formula, space group, case, functional, remark, result
Co5Ni, P-62m, "(10-10) surface, 14.8 Å film", LDA, -, density of states within about 0.2 eV of the Fermi level 1.051 states/eV per atom; spin polarisation near the Fermi level -74.00 %; largest spin moment on one atom 1.849 μB
Ge2Ir2U (100), P4/nmm, 8.3 Å thick, HSE06, not the ground state, density of states within about 0.2 eV of the Fermi level 0.359 states/eV per atom; spin polarisation near the Fermi level 1.97 %
GeHfNb2, -, "film, in (001) orientation,, around 8 Å in thickness, indices relative to the ordered structure's axes, outermost Nb exchanged for Zr", PBEsol, -, density of states within about 0.2 eV of the Fermi level 1.002 states/eV per atom
BaSe3Ta (10-10), P63/mmc, 6.1 Å thick, vdW-DF-cx, -, density of states within about 0.2 eV of the Fermi level 0.386 states/eV per atom
Ir3Mg2Sb (10-10), P-3m1, 15.3 Å thick, r2SCAN, -, density of states within about 0.2 eV of the Fermi level 0.351 states/eV per atom
NbMoN, P3m1, "(11-20) surface, 7.7 Å film", MS0, -, density of states within about 0.2 eV of the Fermi level 0.653 states/eV per atom
AlC2MgV4 (11-20), P-6m2, 7.3 Å thick, r²SCAN+D3(BJ), -, density of states within about 0.2 eV of the Fermi level 0.715 states/eV per atom
NbRu5Si4, P4/mmm, "(110) surface, 8.2 Å film", optB88-vdW, -, density of states within about 0.2 eV of the Fermi level 0.539 states/eV per atom